First-principles data

r²SCAN+U gives Cu3 Li1 O6 Ti2 (C2/m) (remark: without LO-TO splitting) a highest optical phonon frequency at Γ of 740 cm-1. r²SCAN predicts that Br3 O1 Ta1 (P4₂/m) (remark: without LO-TO splitting) has a highest optical phonon frequency at Γ of 427 cm-1. r²SCAN predicts that Gd8W7Mo5O48 (P1) (remark: without LO-TO splitting) has a highest optical phonon frequency at Γ of 1005 cm-1. r²SCANh predicts that F12 Li3 O1 S2 Ta3 (Cmcm) (remark: without LO-TO splitting) has a highest optical phonon frequency at Γ of 884 cm-1.